* CaMgO₄ (P2₁/c, monoclinic): HSE calculated band gap 5.88 eV